Simulation summary

With PBEsol on HSE06 geometries, we obtain for Al substituting for Zr adjacent to a vacancy on the O sublattice in HfZrO4 (hafnium zirconate) (Pc) (polar orthorhombic phase, Hf and Zr in alternate (001) planes, charge 0, spin 1/2, on the O site with 2 Hf and 2 Zr at a mean 2.19 Å, about C1 symmetry, nucleus: Zr with 6 O at 2.04 to 2.24 Å, with the most spin) (remark: not checked against measurements) a quadrupole coupling eQVzz/h of ⁹¹Zr of -45.6 MHz.

Calculations on C on O's site next to Hf on Zr's site in monoclinic ZrO2 (P21/c) (charge -1, spin 1/2, on the O site with 4 Zr at a mean 2.21 Å, about C1 symmetry, nucleus: Zr with 6 O at 2.05 to 2.31 Å and 1 C at 2.27 Å, 2.27 Å from the atom with the most spin) with DD-PBE0 on HSE06 geometries (remark: this charge is never the stable one) yield a quadrupole coupling eQVzz/h of ⁹¹Zr of -22.2 MHz and a net spin on the atom (in its Voronoi cell) of 0.093 electrons.